GLLB-SC predicts that Ge5STe4 in Cm (+2.4% biaxial strain in the (001) plane) has an electron effective mass of 0.25 m_0.